Simulation summary

crystal  space group  case  method  remark  migration barrier [eV]
PdSi  Pnma, No. 62  exchange of a host Si atom with a neighboring Si vacancy, 3.45 Å hop along (0, -1, 0) in fractional coordinates  r2SCAN meta-GGA  not checked against measurements; the jump passes through an intermediate minimum  0.90